Q: What does PET-OMat-S (machine-learned potential) give for a neutral aluminum-on-arsenic antisite (Al_As) (next to 3 Al and 1 In) in ordered In0.5Al0.5P0.5As0.5 (R3m) (32-atom cell, from the pure elements)?
A: The E_f is 2.95 eV.

Task: estimate the DFT (r2SCAN) result for a barium-for-potassium substitution (Ba_K) (site 2 of 3) in K3WO3F3 (R3) (1 in 12).
Answer: unit-cell parameter a 6.265 Å, cell parameter along the c axis 15.20 Å, ⟨d⟩ from the doped site to its 6 NNs 2.591 Å and relative change in volume per atom 0.765 %

Q: What does DFT (LDA) give for Np2Se5 (P42/nmc)?
A: The density of states within about 0.4 eV of the Fermi energy is 1.863 states/eV per atom, the spin polarization near the Fermi level is 92.05 % and the largest on-site spin moment is 3.153 Bohr magnetons.

Task: estimate the SG4 result for a neutral arsenic vacancy (V_As) (site 2 of 4) in ordered Zr0.75Ti0.25As (P3m1) (32-atom cell).
Answer: density of states within about 0.4 eV of the Fermi energy 0.451 states/eV per atom